We ran PBE+D3(BJ) on B<sub>7</sub>N<sub>8</sub>Sc (P-6m2) and found that its volume per atom is 9.9 Å3/atom.